Computed values

tremolite (Ca2Mg5Si8O22(OH)2) by BLYP (remark: of the electrons alone, at long wavelengths) => index of refraction 1.64, linear birefringence 0.0362; vs lab value: refractive index 1.622 (tremolite, single crystal, at 589 nm, mean of the principal indices), size of the birefringence 0.0265 (tremolite, single crystal)
rock-salt RbF, based on the r²SCAN-rVV10 crystal structure by DFT-r2SCAN (remark: of the electrons alone, at long wavelengths) => index of refraction 1.44, linear birefringence 0.000; vs lab value: refractive index 1.396 (cubic, at 589 nm)
orthorhombic perovskite LaGaO3 by DFT-r2SCAN (remark: of the electrons alone, at long wavelengths) => index of refraction 2.15, linear birefringence 0.0355
triclinic TlSbS2, structure relaxed with r2SCAN+D4 by DFT-r2SCAN (remark: of the electrons alone, at long wavelengths) => index of refraction 2.92, linear birefringence 0.582
orthorhombic YAlO3 [Pnma] by HSEsol (remark: of the electrons alone, at long wavelengths) => index of refraction 1.93, linear birefringence 0.0264; vs lab value: refractive index 1.95 (298 K, Ce-activated), size of the birefringence 0.017 (single crystal, at 589 nm)
tetragonal BaNd2ZnO5 [I4/mcm] by DFT-PBE (remark: of the electrons alone, at long wavelengths) => index of refraction 2.19, linear birefringence 0.0193
hübnerite (MnWO4) by DFT-HSE06 (remark: of the electrons alone, at long wavelengths) => index of refraction 2.14, linear birefringence 0.144; vs lab value: refractive index 2.22 (huebnerite, at 589 nm), size of the birefringence 0.13 (hübnerite, single crystal, at 589 nm)
CsCl-type CsI [Pm-3m] by HSEsol (remark: of the electrons alone, at long wavelengths) => index of refraction 1.79, linear birefringence 0.000; vs lab value: refractive index 1.8 (298 K, Tl-activated)
3C-SiC [F-43m] by r2SCAN0 (remark: of the electrons alone, at long wavelengths) => index of refraction 2.46, linear birefringence 0.000; vs lab value: refractive index 2.63 (β, at 589 nm); SiC (hexagonal (synthetic moissanite), P63mc): size of the birefringence 0.043 (single crystal, at 589 nm)
orthorhombic YFeO3 [Pnma] by DFT-PBE (remark: of the electrons alone, at long wavelengths) => index of refraction 3.39, linear birefringence 0.206; vs lab value: size of the birefringence 0.034 (single crystal, n_a - n_b, light along c, wavelengths 1100-1800 nm; later compensator data somewhat smaller, polarization rotation spectrum)
NbSbO4 [Pna21] by revPBE+D3 (remark: of the electrons alone, at long wavelengths) => index of refraction 2.50, linear birefringence 0.0798; vs lab value: refractive index 2.3977 (stibiocolumbite, single crystal, at 589 nm, least principal value)
distorted inverse spinel LiCuVO4, based on the r²SCAN-rVV10 crystal structure by DFT-HSE06 (remark: on the structure from r²SCAN+rVV10, of the electrons alone, at long wavelengths) => index of refraction 2.07, linear birefringence 0.210
1T-SnS2, based on the r²SCAN-rVV10 crystal structure by DFT-PBEsol (remark: on the structure from r²SCAN+rVV10, of the electrons alone, at long wavelengths) => index of refraction 2.77, linear birefringence 0.485; vs lab value: refractive index 2.85 (at 589 nm, middle principal value), size of the birefringence 0.69 (CdI2 type, single crystal, at 690 nm)
NiTa2O6 [P42/mnm], on the r2SCAN+D4 structure by DFT-HSE06 (remark: on the structure from r²SCAN+D4, of the electrons alone, at long wavelengths) => index of refraction 2.20, linear birefringence 0.100
gray Se by r2SCAN0 (remark: of the electrons alone, at long wavelengths) => index of refraction 2.37, linear birefringence 0.716; vs lab value: refractive index 2.5 (hexagonal, in the basal plane, absorption-edge study), size of the birefringence 1.04 (trigonal)
diamond (C) by r2SCAN0 (remark: of the electrons alone, at long wavelengths) => index of refraction 2.35, linear birefringence 0.000; vs lab value: refractive index 2.41 (diamond, at 600 nm); C (graphite, P63/mmc): size of the birefringence 0.5 (single crystal)